crystal, space group, system, functional, remark, magnetization M [Bohr magnetons per atom]
Cs4RhO4, I4/m, "(100) surface, 4.3 Å film", r2SCAN, not the ground state, 0.3